When tetragonal InTe (uniaxial [001] strain of +2.4%) is calculated with HSE, the onset of strong absorption (10 per μm) is 1.910 eV, the reflectance at 589 nm is 39.09 %, the refractive index at 589 nm is 4.258, the extinction coefficient at 589 nm is 0.563, the refractive index at 193 nm is 1.101 and the extinction coefficient at 193 nm is 2.196.
We ran r2SCAN+D3(BJ) on BiSeBr (P2$_1$/m) and found that its onset of strong absorption (10 per μm) is 2.698 eV, its reflectance at 589 nm is 29.95 %, its refractive index at 589 nm is 3.414, its extinction coefficient at 589 nm is 0.101, its refractive index at 193 nm is 0.547 and its extinction coefficient at 193 nm is 1.642.